Simulation summary

Calculations on monoclinic K3RhCl6 in P2_1/c with r2SCAN+rVV10 yield a distance to the next valence band of 0.00 eV. Calculations on rhombohedral LiTl2Rh3F12 in R-3m with DFT (r2SCAN) yield a distance to the next valence band of 0.07 eV. Calculations on Rb3Au3As2 in R-3m with r2SCAN+rVV10 yield a distance to the next valence band of 0.15 eV. Calculations on cubic ZrGeF6 in Fm-3m with DFT (r2SCAN) yield a distance to the next valence band of 2.69 eV.